r2SCAN+rVV10 run on tantalum niobium telluride Ta₂NbTe₆ [No. 12] finished: bulk modulus = 40 GPa